formula	space group	system	method	remark	result	observed
Na₂CdSiSe₃S	Cm, No. 8	-	TASK	-	orientationally averaged effective hole mass (harmonic average) 0.921 m_e	-
LaPd₄P₂	P4₂/mnm, No. 136	neutral Pd self-interstitial, pure-element reservoirs, 28-atom supercell	GGA-PBEsol	-	ΔEf 2.6 eV	-
zircon-type LuVO₄	-	W at the Lu position, substituted fraction x = 1/6	GGA-PBEsol	doubtful: the moment doesn't fit the electron count, so bands are partly filled on this k-mesh	theoretical largest energy gap near the Fermi level 2.469 eV; theoretical energy separation between the highest filled and lowest empty states 0.000 eV	undoped LuVO4 (I41/amd): band gap 3.8 eV (single crystal)
LiLa2FeO6	R-3	Ag substituting for Li, 1 in 4	HSE	not the ground state; doubtful	theoretical largest energy gap near the Fermi level 0.568 eV	-